First-principles data

| compound | space group | case | functional | remark | result |
|---|---|---|---|---|---|
| 180° domain wall parallel to (10-10) in Zn0.750Mg0.250O (wurtzite, P6_3mc) | - | IDB*-type inversion domain wall (zigzag), one random occupation of a 216-site cell | PBEsol on r2SCAN+rVV10 geometries | not checked against measurements | domain wall formation energy per unit area 157 mJ/m²; mean energy barrier for one-step propagation of a planar domain wall 211 mJ/m² |
| dissociative electron ionisation of an isolated PHCl2 molecule into PCl2⁺, atomic hydrogen and 2 outgoing electrons | - | - | r2SCAN-D4//ωB97X-D3(BJ) | not checked against measurements | thermochemical threshold at 0 K 11.58 eV |
| (001)-oriented polar orthorhombic Hf0.5Zr0.5O2 (space group Pca2_1) between short-circuited molybdenum-terminated MoN(0001) electrodes | - | 8 cation planes thick, ordered alloy, NiAs-type MoN strained to fit the film, abrupt single-domain model, polarization counted from cubic fluorite, planes counted from the interface that the polarization points away from | r2SCAN+rVV10 | not checked against measurements; the electrode is strained by up to 8.1% | out-of-plane polar displacement of cations relative to anions in cation layer 2 0.32 Å; out-of-plane polar displacement of cations relative to anions in cation layer 3 0.33 Å; out-of-plane polar displacement of cations relative to anions in cation layer 4 0.33 Å; out-of-plane polar displacement of cations relative to anions in cation layer 5 0.33 Å; out-of-plane polar displacement of cations relative to anions in cation layer 6 0.34 Å; out-of-plane polar displacement of cations relative to anions in cation layer 7 0.33 Å |
| gaseous Ir(iPr-amd)(CO)2⁻ | - | doublet, anion of: dicarbonyl(N,N'-diisopropylacetamidinato)iridium | ωB97X-D3(BJ) | - | length of the shortest bond between central Ir and ligand N 2.182 Å; longest center-to-ligand Ir–N distance 2.197 Å; Ir–C distance (center to ligand) 1.834 Å; C–Ir–C interatomic angle 96 deg; min ∠C-Ir-N 105 deg; θ_max(C–Ir–N) 155 deg |
| thermal ALD cycle NiCl2 → purge → Si3H8 → purge for NiSi on the Ni/Si-terminated (111) surface of NiSi | - | doses: 10 Pa for 2 s then 100 Pa for 10 s, with 5 s purges | a mean-field microkinetic model on rev-vdW-DF2 (worse than guessing on published processes) | this model missed its lab check; growth from the precursor alone may be false; some by-products' volatility is assumed; unlimited, CVD-like growth from an endless supply of gas, off the film's composition, with solid NiCl2 favoured; the amount may depend on the film's assumed reach | net Ni atom uptake per ALD cycle at 300 °C 41 atoms/nm²; net Si atom uptake per ALD cycle at 300 °C 83 atoms/nm² |
| sapphire (aluminium oxide) | - | C atom occupying an Al lattice site complexed with a N atom occupying an O lattice site (C_{Al}–N_{O}), charge -1, spin 1/2, about C1 symmetry, nucleus: O with 1 C at 1.44 Å and 3 Al at 1.94 to 2.13 Å, 1.44 Å from the atom with the most spin | HSE | this charge is never the stable one | principal component of A(¹⁷O) with the smallest absolute value -5.91 MHz; intermediate-magnitude principal value of the ¹⁷O hyperfine tensor -8.84 MHz; ¹⁷O A-tensor eigenvalue of largest magnitude -39.7 MHz; core contribution to the ¹⁷O Fermi contact term 5.91 MHz |
| c-silicon | - | Pd on a lattice site complexed with interstitial H (Pd_{Si}–H_{i}), charge -1, C1 but nearly Cs symmetry, local vibrational mode: the only one, mainly a stretch of Pd-H | r²SCAN | the structure may be metastable in r2SCAN; the ground state's spin is unsure | H→D isotope shift of the defect's harmonic vibrational frequency -534.8 cm-1; harmonic frequency ratio r = ω(H)/ω(D) for deuterium substitution of the defect's hydrogen 1.409 |
| second transition state in the aqueous oxidation of the Si-Si bond of Si(OH)3-SiH3 (a cluster model of silicon) by H2O2 with HF | - | 3 further explicit waters, etchant at 1 mol/L, its parts already together, multistep oxidation; at this point: Si-O forms, Si-Si breaks, O-O breaks and 2 H transfers | B3LYP-D4/C-PCM | - | Si-Si bond distance (bond to the leaving group) 2.475 Å; imaginary frequency magnitude 478 cm-1 |
| polar orthorhombic (Pca21) ZrO2 with Y on 6.25% of the cation sites and compensating vacancies on 1.56% of the O sites | - | (001) epitaxial film, +1% biaxial strain, alloy modeled by one Zr30Y2O63 SQS | r2SCAN+rVV10 | - | average AIM (Bader) charge of Y 2.24 e; average AIM (Bader) charge of Zr 2.69 e; average AIM (Bader) charge of O -1.35 e |
| low-density amorphous InGaZnO4 (4.75 g/cm³) | - | In atom (bonded to 5 O and 1 H; to 6 O without the defect; 1.88 Å from the defect) at an O vacancy holding two H (charge 0; as two H on metals; the missing O was bonded to 1 In and 3 Zn; nearest metals Zn at 1.9 Å, In at 2.0 Å, Zn at 2.1 Å, Zn at 2.9 Å and Zn at 3.1 Å) | HSE06 on r2SCAN geometries | such values missed their lab check, which had only other elements; a learned potential made the glass | ¹¹⁵In NQCC (C_Q) -154 MHz |
| m-hafnium dioxide | - | Sn atom occupying a Hf lattice site complexed with interstitial F (Sn_{Hf}–F_{i}), defect charge of -3 | r²SCAN | - | Bader charge of one O atom 3.0 Å from the defect center -1.35 e; Bader charge of one Hf atom 3.2 Å from the defect center 2.66 e; mean Bader charge per atom for 2 O atoms lying 3.3 Å from the defect center -1.33 e; Bader charge of one O atom 3.4 Å from the defect center -1.32 e; Bader charge of one O atom 3.6 Å from the defect center -1.35 e; Bader charge of one O atom 3.7 Å from the defect center -1.35 e |
| dissociation of adsorbed HF into F* and H* on Mo(110) at a F precoverage of 7.1 nm⁻² | - | slab cell with a surface area of 1.12 nm² | harmonic transition-state theory on r2SCAN+rVV10//rev-vdW-DF2 | the same calculation in rev-vdW-DF2 missed its lab check on clean surfaces' barriers; the layer rearranges into a higher form than its reference, and a lower one may exist; an adsorbed state may be short-lived | log10(k_f/s⁻¹) at 200 °C 9.0; log10(k_f/s⁻¹) at 300 °C 9.7; log10(k_f/s⁻¹) at 400 °C 10.3 |
| germanium-I | - | Ge vacancy complexed with interstitial H (Vac_{Ge}–H_{i}), μ_tot(q = -1) = 0 μB, μ_tot(q = -2) = 1 μB | HSE | the spin is unsure | generalized coordinate change ΔQ, charge states -1/-2 2.58 amu^½ Å; largest single-atom relaxation between charge states -1 and -2 0.12 Å |
| a-In-Zn-O (In:Zn = 1:2) containing an O_i defect | - | at a site where it rests at charge 0 as a peroxide ion, with O bonded to Zn at 1.99 Å, In at 2.13 Å, Zn at 2.45 Å, and O bonded to Zn at 2.08 Å, In at 2.30 Å, In at 2.31 Å, Fermi level at the conduction band minimum, against ½O2 | HSE | a learned potential made the glass; not checked against measurements, and a related check on crystals missed; one site in one model | formation energy in charge state 0 0.83 eV |
| Al(N(CH3)2) adsorbed on Al-terminated RuAl(100) | - | - | rev-vdW-DF2 | - | sum of net atomic Bader charges over the adsorbate -0.63 e; ΔΦ_ads at an area of 1.07 nm² per adsorbate 0.15 eV; highest-frequency harmonic mode of the adsorbate 3001 cm-1 |
| BN | F-43m | interstitial P, charge +3, no free-carrier scattering, 1e20 defects/cm³ | HSE06 (partly with r2SCAN force constants) + T-matrix and Boltzmann transport | the same calculation in r2SCAN missed its lab check on dopants that give free carriers; the defect's scattering is probably a little low; from a small supercell, whose images affect the defect strongly | average defect scattering rate of 3 THz phonons from the force-constant difference alone 0.58 ns⁻¹; average defect scattering rate of 4 THz phonons from the force-constant difference alone 2.0 ns⁻¹; average defect scattering rate of 6 THz phonons from the force-constant difference alone 14 ns⁻¹; average defect scattering rate of 8 THz phonons from the force-constant difference alone 69 ns⁻¹; average defect scattering rate of 12 THz phonons from the force-constant difference alone 220 ns⁻¹; average defect scattering rate of 16 THz phonons from the force-constant difference alone 160 ns⁻¹ |
| an isolated pair of neutral Cu and Pd atoms | - | lowest electronic state found, spin-unrestricted | scalar-relativistic r2SCAN | - | 2M_S at R = 0.7 Å 1; 2M_S at R = 0.8 Å 1; 2M_S at R = 0.9 Å 1; 2M_S at R = 1 Å 1; 2M_S at R = 1.1 Å 1; 2M_S at R = 1.2 Å 1 |
| amorphous Si3N4 with 4.3 NH2 and 4.3 NH per nm² | - | reaction C4H7O2* + H* → C3H8 + CO2* at a full inhibitor layer of butanoic acid (bound by nPrCOOH + NH2* → C4H7O2* + NH3; 4.3 per nm²), 1.16 nm² cell | transition-state theory on rev-vdW-DF2//r2SCAN+rVV10 | r2SCAN+rVV10 missed its lab check on layers' densities and losses; its edge-sharing tetrahedra may be unusually reactive; one patch of a glass that a learned potential made; the slab has a lower form | Arrhenius parameter E_a for the forward rate constant at 250 °C 3.30 eV; decadic logarithm of the rate constant for the forward step in s⁻¹ at 250 °C -18.4; log10 k_r (reverse reaction, k_r in s⁻¹) at 250 °C -18.8 |
| CoI2(ads) → CoI(ads) + I(ads) on CoAl(110) with mixed Al/Co termination | - | - | harmonic transition-state theory on RPBE//rev-vdW-DF2 | the program warned about an electronic state | log₁₀(k_−1/s⁻¹), reverse step, per site with θ = 1 for each reacting adsorbate, T = 300 °C 8.0 |
| the aqueous cleavage of the B-O bond of B(OH)2-OSi(OH)3 (a cluster model of borosilicate glass) by OH⁻ | - | 3 further explicit waters, etchant at 1 mol/L, associative path | PBE0-D3(BJ)/SMD//B3LYP-D4 | this method missed its lab check | ΔG of the reactant complex vs. separated reactants (25 °C) -28.9 kJ mol⁻¹; G(TS1) − G(separated reactants) for B–O bond formation with H transfer at 25 °C 17.7 kJ mol⁻¹; ΔG(separated reactants → intermediate adduct) at 25 °C -29.1 kJ mol⁻¹; Gibbs free energy of TS2 (B–O bond cleavage) relative to the separated reactants at 25 °C 17.5 kJ mol⁻¹; ΔG_PC relative to isolated reactants (T = 25 °C) -33.3 kJ mol⁻¹ |
| gas-phase reaction TaOCl3 → TaOCl2 + Cl | - | - | CCSD(T)//PBE0-D3(BJ) | - | bond dissociation enthalpy at 298 K 464.7 kJ mol⁻¹ |
| a-In–Ga–Zn–O with cation ratio In:Ga:Zn = 1:1:2 | - | O atom (neighbours Ga at 1.85 Å (which has 4 O), Zn at 2.05 Å (4 O), Zn at 2.07 Å (5 O), In at 2.23 Å (6 O); 2.41 Å from the defect) at interstitial H (charge 0; as H on metal; nearest metals Zn at 1.7 Å, Ga at 2.0 Å, Zn at 2.3 Å, Ga at 2.5 Å and Ga at 3.4 Å) | HSE06 on r2SCAN geometries | a learned potential made the glass; the structure isn't a minimum in HSE06; this form is never the stable one in HSE06 | ¹⁷O a_iso -30.9 MHz; smallest-magnitude ¹⁷O A-tensor principal component -15.3 MHz; intermediate-magnitude principal value of the ¹⁷O hyperfine tensor -15.5 MHz; principal ¹⁷O HFCC (largest in magnitude) -62.0 MHz |
| adsorbate-free W(110) surface | - | ordered monolayer of the sulfonic acid C8H18O3S (R-SO3H → RSO3* + ½ H2, R = octyl), Γ = 3.54 molecules nm⁻², 1/cell | optB88-vdW on rev-vdW-DF2 geometries | not checked against measurements | reaction energy per molecule relative to the uncoated surface and gas-phase molecules (negative = favorable) -3.27 eV |
| reaction HCl* + O* → OH* + Cl* on Al-terminated θ-CuAl2(001) precovered with 13.7 O per nm² | - | slab cell with a surface area of 1.46 nm² | optB88-vdW//rev-vdW-DF2 | the same calculation in rev-vdW-DF2 missed its lab check on clean surfaces' barriers; the surface itself rearranges; the layer rearranges into a lower form than its reference; the layer has a lower arrangement that the search missed; the layer rearranges into a higher form than its reference, and a lower one may exist; may include a further rebuilding of the surface; the path may rise further; only an estimate, as no saddle converged | transition-state energy relative to the separately adsorbed products 2.78 eV |
| gas-phase dissociative ionization e⁻ + ZnEtF → ZnEt + F⁺ + 2 e⁻ | - | - | B2GP-PLYP-D3(BJ)//ωB97X-D3(BJ) | not checked against measurements | thermochemical threshold at 0 K 22.82 eV |
| wurtzite GaN | P63mc | Sn on Ga's site next to a vacancy of Ga, net spin 3 μB at charge +1 and 2 μB at charge 0 | HISS | the spin is unsure; such values missed their lab check | full width at half maximum of the emission band at 0 K for electron capture at charge +1 0.43 eV; PL FWHM (0 K, hole capture, initial charge 0) 0.43 eV |
| cluster of 4 silver atoms on a (0001)-oriented 4H-SiC substrate passivated with one H per uppermost Si atom | - | most favorable stacked or standing-up configuration | r2SCAN+rVV10 | - | closest Ag···Ag contact within the cluster 2.60 Å; d_min(H_surf) 1.94 Å; net Bader charge of the cluster -0.01 e; net Hirshfeld spin moment of the cluster 0.0 Bohr magnetons; metal–support adhesion energy of the whole cluster, with the free cluster held in its adsorbed shape (positive if bound) 0.97 eV |
| Ti(CH3)F3* → TiF3* + CH3* on Al-terminated γ-TiAl(110) | - | - | r2SCAN+rVV10//rev-vdW-DF2 | the same calculation in rev-vdW-DF2 missed its lab check; the slab's lower magnetic state isn't used | forward activation barrier from the adsorbed reactant 1.10 eV |
| gas-phase conversion of ZrF4 to Zr(HCOO)F3 via protonolysis by HCOOH with release of HF | - | - | ωB97X-D3(BJ) | - | r_Zr–O (new bond in product 1) 2.18 Å; Mayer bond order of the new Zr-O bond in the first product 0.97; q_Hirshfeld(Zr) in product 1 0.96 e; r(H–F) for the bond formed in the second product 0.93 Å; Mayer bond order (MBO) of the newly formed H–F bond in the second product 0.97 |
| SiI3N(C(CH3)(NCH(CH3)2))(CH(CH3)2) adsorbed on Co/Si-terminated CoSi2(110) | - | - | RPBE//rev-vdW-DF2 | the same calculation in rev-vdW-DF2 missed its lab check; a lower, chelated state may have been missed | E_ads (negative if bound) 0.90 eV; formation energy against CH4(g), NH3(g), SiH4(g), HI(g) and H2(g) 7.41 eV |
| gas-phase ion-pair dissociation e⁻ + AlH(SH) → Al(SH)⁺ + H⁻ + e⁻ | - | - | B2GP-PLYP-D3(BJ)//ωB97X-D3(BJ) | not checked against measurements | thermochemical threshold at 0 K 9.69 eV |
| Cl–Se pair (neutral atoms, isolated) | - | pair potential normalized to the Coulomb repulsion of the bare nuclei, lowest electronic state obtained | scalar-relativistic r2SCAN | not checked against measurements | screening function Φ(R = 0.2 Å) 0.258; screening function Φ(R = 0.25 Å) 0.198; screening function Φ(R = 0.3 Å) 0.154; screening function Φ(R = 0.35 Å) 0.123; screening function Φ(R = 0.4 Å) 0.100; screening function Φ(R = 0.45 Å) 0.0835 |